Simulation summary

[DFT (LDA)] polar orthorhombic HfO2 (space group 29) with a cation-site Si fraction of 6.25%, (111)-oriented film at +1% epitaxial strain, biaxial, one Hf30Si2O64 special quasirandom structure, uniform switching through the t-phase (remark: not checked against measurements; the tetragonal structure is distorted): ΔEsw (switching barrier) = 27.6 meV per formula unit, ΔE(reversed − initial), same dopant site occupancy = 15.7 meV per formula unit, spontaneous polarization Ps (half the switched charge along c) = 40.1 μC cm⁻²
[DFT-r2SCAN] wurtzite AlN with Be on 12.5% of the cation sites and Si on 12.5% of the cation sites, stress-free, one quasi-random Al36Be6Si6N48 cell, uniform polarization reversal through the layered hexagonal structure (remark: not checked against measurements): ΔEsw (switching barrier) = 278.7 meV per formula unit, ΔE(reversed − initial), same dopant site occupancy = -0.4 meV per formula unit, spontaneous polarization Ps (half the switched charge along c) = 139.7 μC cm⁻²
[DFT-r2SCAN] polar orthorhombic (Pca21) ZrO2 with Ca on 3.12% of the cation sites and compensating vacancies on 1.56% of the O sites, stress-free, one quasi-random Zr31CaO63 cell, lowest unconstrained path found for polarization reversal in 32 formula units (remark: not checked against measurements): ΔEsw (switching barrier) = 26.7 meV per formula unit
[DFT-PBEsol] polar orthorhombic (Pca21) ZrO2 with Mg on 3.12% of the cation sites and compensating vacancies on 1.56% of the O sites, unstressed, one Zr31MgO63 SQS, uniform polarization inversion, polar → tetragonal → reversed polar (remark: not checked against measurements): ΔEsw (switching barrier) = 30.1 meV per formula unit, ΔE(reversed − initial), same dopant site occupancy = 7.2 meV per formula unit, spontaneous polarization Ps (half the switched charge along c) = 50.0 μC cm⁻²
[DFT-PBEsol] polar orthorhombic (Pca21) ZrO2 with Mo on 6.25% of the cation sites and compensating vacancies on 3.12% of the cation sites, stress-free, one quasi-random Zr29Mo2O64 cell, uniform polarization reversal with oxygen crossing the cation planes, through Pbcm (remark: not checked against measurements): ΔEsw (switching barrier) = 128.0 meV per formula unit, ΔE(reversed − initial), same dopant site occupancy = 3.7 meV per formula unit, spontaneous polarization Ps (half the switched charge along c) = 67.1 μC cm⁻²
[HSE06 on r2SCAN+rVV10 geometries] wurtzite Al0.83Sc0.17N with Y on 4.17% of the cation sites, stress-free, one quasi-random Al38Sc8Y2N48 cell, uniform polarization reversal through the layered hexagonal structure (remark: not checked against measurements): ΔEsw (switching barrier) = 156.4 meV per formula unit
[DFT-PBEsol] wurtzite AlN with Sc on 33.3% of the cation sites, (0001) film at -2% biaxial strain, one quasi-random Al32Sc16N48 cell, lowest unconstrained path found for polarization reversal in 48 formula units (remark: not checked against measurements): ΔEsw (switching barrier) = 67.8 meV per formula unit
[HSE06 on r2SCAN+rVV10 geometries] B-substituted wurtzite GaN (8.33% cation-site substitution), (0001)-oriented film at 0% epitaxial strain, biaxial, one Ga44B4N48 special quasirandom structure, uniform switching through the hexagonal layered (h-BN-type) phase (remark: not checked against measurements): ΔEsw (switching barrier) = 476.8 meV per formula unit
[DFT-r2SCAN] wurtzite polymorph of GaN, (0001) film, +2% biaxial strain, lowest-barrier unconstrained switching path found, 48 f.u. (remark: not checked against measurements): ΔEsw (switching barrier) = 109.5 meV per formula unit
[DFT-r2SCAN] polar orthorhombic (Pca21) HfO2 with Cd on 3.12% of the cation sites and compensating vacancies on 1.56% of the O sites, fully relaxed at zero stress, one Hf31CdO63 special quasirandom structure, uniform switching path that exchanges the polar and spacer layers (remark: not checked against measurements; another path to the same state is lower): ΔEsw (switching barrier) = 74.6 meV per formula unit
[r2SCAN+rVV10] Gd–Sc co-doped polar o-phase Hf0.5Zr0.5O2 (Pca2_1) with Gd on 3.12% and Sc on 3.12% of cation sites, compensated by vacancies on 1.56% of O sites, stress-free, single Hf15Zr15GdScO63 special quasirandom structure, collective polarization reversal through the Pbcm intermediate with oxygen crossing the cation planes (remark: not checked against measurements): ΔEsw (switching barrier) = 147.1 meV per formula unit, ΔE(reversed − initial), same dopant site occupancy = -1.0 meV per formula unit, spontaneous polarization Ps (half the switched charge along c) = 66.9 μC cm⁻²
[DFT (LDA)] polar orthorhombic (Pca21) Hf0.5Zr0.5O2 with La on 6.25% of the cation sites and compensating vacancies on 1.56% of the O sites, (001) film with εxx = εyy = +3% in the film plane, one Hf15Zr15La2O63 SQS supercell, homogeneous reversal via space group Pbcm, O atoms traversing the cation planes (remark: not checked against measurements): ΔEsw (switching barrier) = 136.0 meV per formula unit, ΔE(reversed − initial), same dopant site occupancy = 6.9 meV per formula unit, spontaneous polarization Ps (half the switched charge along c) = 68.7 μC cm⁻²
[r2SCAN+rVV10] polar orthorhombic (Pca21) ZrO2 with Gd on 6.25% of the cation sites, Ti on 3.12% of the cation sites and compensating vacancies on 1.56% of the O sites, stress-free, one quasi-random Zr29Gd2TiO63 cell, uniform polarization reversal through the tetragonal structure (remark: not checked against measurements): ΔEsw (switching barrier) = 19.3 meV per formula unit, ΔE(reversed − initial), same dopant site occupancy = 0.1 meV per formula unit, spontaneous polarization Ps (half the switched charge along c) = 47.3 μC cm⁻²
[DFT-PBEsol] Sc-doped wurtzite AlN with Sc on 50% of cation sites, filling adjacent (0001) planes one after another, mechanically free, Al24Sc24N48 cell, homogeneous polarity inversion along the layered hexagonal pathway (remark: not checked against measurements): ΔEsw (switching barrier) = 20.2 meV per formula unit, ΔE(reversed − initial), same dopant site occupancy = 0.0 meV per formula unit
[DFT-PBEsol] polar orthorhombic (Pca21) Hf0.5Zr0.5O2 with Ga on 6.25% of the cation sites and compensating vacancies on 1.56% of the O sites, stress-free, one quasi-random Hf15Zr15Ga2O63 cell, uniform polarization reversal through the tetragonal structure (remark: not checked against measurements; the tetragonal structure is distorted): ΔEsw (switching barrier) = 43.1 meV per formula unit, ΔE(reversed − initial), same dopant site occupancy = 32.4 meV per formula unit, spontaneous polarization Ps (half the switched charge along c) = 45.6 μC cm⁻²
[DFT-r2SCAN] Ga-substituted wurtzite Al0.67Sc0.33N (50% cation-site substitution), no applied stress, one quasirandom Ga24Sc16Al8N48 supercell, single-domain homogeneous reversal by way of the h-BN-type structure (remark: not checked against measurements): ΔEsw (switching barrier) = 193.8 meV per formula unit, ΔE(reversed − initial), same dopant site occupancy = 0.7 meV per formula unit
[DFT (LDA)] La-substituted wurtzite AlN (8.33% cation-site substitution), (0001)-oriented film at -1% epitaxial strain, biaxial, one Al44La4N48 special quasirandom structure, uniform switching through the hexagonal layered (h-BN-type) phase (remark: not checked against measurements): ΔEsw (switching barrier) = 488.3 meV per formula unit, ΔE(reversed − initial), same dopant site occupancy = 0.8 meV per formula unit, spontaneous polarization Ps (half the switched charge along c) = 133.3 μC cm⁻²
[r2SCAN+rVV10] polar Pca2₁ orthorhombic Hf0.5Zr0.5O2, (001) epitaxial film, +2% biaxial strain, alloy modeled by one Hf16Zr16O64 SQS, polarization reversal of 32 formula units along the lowest path found without constraints (remark: not checked against measurements; the path passes a structure below both polar states; its saddle is one of uniform reversal): ΔEsw (switching barrier) = 19.9 meV per formula unit
[DFT-PBEsol] orthorhombic Pca2_1 ZrO2 doped with Si on 6.25% of the cation sites, with uncompensated vacancies on 1.56% of the O sites, stress-free, single Zr30Si2O63 special quasirandom structure, collective polarization reversal through the Pbcm intermediate with oxygen crossing the cation planes (remark: not checked against measurements): ΔEsw (switching barrier) = 149.2 meV per formula unit, ΔE(reversed − initial), same dopant site occupancy = 19.1 meV per formula unit, spontaneous polarization Ps (half the switched charge along c) = 75.6 μC cm⁻²
[DFT-r2SCAN] Y–Ti co-doped polar o-phase HfO2 (Pca2_1) with Y on 6.25% and Ti on 3.12% of cation sites, compensated by vacancies on 1.56% of O sites, unstressed, one Hf29Y2TiO63 SQS, uniform polarization inversion, polar → tetragonal → reversed polar (remark: not checked against measurements; the tetragonal structure is distorted): ΔEsw (switching barrier) = 48.9 meV per formula unit, ΔE(reversed − initial), same dopant site occupancy = 2.1 meV per formula unit, spontaneous polarization Ps (half the switched charge along c) = 47.4 μC cm⁻²
[DFT (LDA)] Mg and Ta co-doped wurtzite AlN (16.7% and 8.33% of cation sites, respectively), (0001)-oriented film at -2% epitaxial strain, biaxial, one Al36Mg8Ta4N48 special quasirandom structure, uniform switching through the hexagonal layered (h-BN-type) phase (remark: not checked against measurements): ΔEsw (switching barrier) = 444.3 meV per formula unit, ΔE(reversed − initial), same dopant site occupancy = 6.3 meV per formula unit, spontaneous polarization Ps (half the switched charge along c) = 138.7 μC cm⁻²
[DFT-PBEsol] polar orthorhombic (Pca21) HfO2 with V on 12.5% of the cation sites and compensating vacancies on 3.12% of the cation sites, stress-free, one quasi-random Hf27V4O64 cell, uniform polarization reversal with the polar and spacer layers swapping roles (remark: not checked against measurements): ΔEsw (switching barrier) = 59.4 meV per formula unit, ΔE(reversed − initial), same dopant site occupancy = 21.7 meV per formula unit, spontaneous polarization Ps (half the switched charge along c) = 45.1 μC cm⁻²
[DFT-r2SCAN] Hf0.5Zr0.5O2:(Ga,Ta) in the polar Pca2₁ phase, on 3.12% and 3.12% of cation sites respectively, unstressed, one Hf15Zr15GaTaO64 SQS, +P to −P along the lowest unconstrained path located, 32 f.u. switched (remark: not checked against measurements): ΔEsw (switching barrier) = 40.1 meV per formula unit
[HSE06 on r2SCAN+rVV10 geometries] HfO2:(Gd,Nb) in the polar Pca2₁ phase, on 3.12% and 3.12% of cation sites respectively, fully relaxed at zero stress, one Hf30GdNbO64 special quasirandom structure, uniform switching path that exchanges the polar and spacer layers (remark: not checked against measurements; may be too low, as this method's own top may lie elsewhere; another path to the same state is lower): ΔEsw (switching barrier) = 40.5 meV per formula unit
[DFT (LDA)] HfO2:(Gd,Nb) in the polar Pca2₁ phase, on 12.5% and 12.5% of cation sites respectively, unstressed, one Hf24Gd4Nb4O64 SQS, uniform polarization inversion, polar → tetragonal → reversed polar (remark: not checked against measurements): ΔEsw (switching barrier) = 43.9 meV per formula unit, ΔE(reversed − initial), same dopant site occupancy = -4.1 meV per formula unit, spontaneous polarization Ps (half the switched charge along c) = 56.3 μC cm⁻²
[HSE06 on r2SCAN+rVV10 geometries] polar orthorhombic (Pca21) ZrO2 with Mg on 6.25% of the cation sites and compensating vacancies on 3.12% of the O sites, fully relaxed at zero stress, one Zr30Mg2O62 special quasirandom structure, uniform switching path that exchanges the polar and spacer layers (remark: not checked against measurements): ΔEsw (switching barrier) = 28.7 meV per formula unit
[HSE06 on r2SCAN+rVV10 geometries] Ca and Zr co-doped wurtzite Al0.75Sc0.25N (4.17% and 4.17% of cation sites, respectively), no applied stress, one quasirandom Al32Sc12Zr2Ca2N48 supercell, single-domain homogeneous reversal by way of the h-BN-type structure (remark: not checked against measurements): ΔEsw (switching barrier) = 100.0 meV per formula unit
[r2SCAN+rVV10] Hf0.5Zr0.5O2:(Al,Ta) in the polar Pca2₁ phase, on 6.25% and 6.25% of cation sites respectively, unstressed, one Hf14Zr14Al2Ta2O64 SQS, uniform polarization inversion, polar → tetragonal → reversed polar (remark: not checked against measurements; the tetragonal structure is distorted): ΔEsw (switching barrier) = 42.2 meV per formula unit, ΔE(reversed − initial), same dopant site occupancy = 3.8 meV per formula unit, spontaneous polarization Ps (half the switched charge along c) = 48.6 μC cm⁻²
[DFT-PBEsol] polar orthorhombic (Pca21) HfO2 with Ce on 12.5% of the cation sites, with the dopants filling adjacent cation planes in turn, normal to the polar phase's a axis, stress-free, Hf28Ce4O64 cell, uniform polarization reversal with the polar and spacer layers swapping roles (remark: not checked against measurements; another path to the same state is lower): ΔEsw (switching barrier) = 83.8 meV per formula unit
[DFT (LDA)] polar orthorhombic (Pca21) ZrO2 with Mg on 3.12% of the cation sites and compensating vacancies on 1.56% of the O sites, film orientation (001), biaxial strain -1%, one Zr31MgO63 SQS, switching path: uniform, polar ↔ spacer layer swap (remark: not checked against measurements): ΔEsw (switching barrier) = 40.4 meV per formula unit, ΔE(reversed − initial), same dopant site occupancy = 23.7 meV per formula unit, spontaneous polarization Ps (half the switched charge along c) = 54.4 μC cm⁻²
[HSE06 on r2SCAN+rVV10 geometries] polar Pca2₁ orthorhombic HfO2, (001)-oriented layer strained biaxially by -1%, whole-crystal polarization flip by way of the tetragonal polymorph (remark: not checked against measurements): ΔEsw (switching barrier) = 82.4 meV per formula unit
[HSE06 on r2SCAN+rVV10 geometries] wurtzite AlN with Zn on 12.5% of the cation sites and compensating vacancies on 4.17% of the N sites, unstressed, one Al42Zn6N46 SQS, +P to −P along the lowest unconstrained path located, 48 f.u. switched (remark: not checked against measurements): ΔEsw (switching barrier) = 74.8 meV per formula unit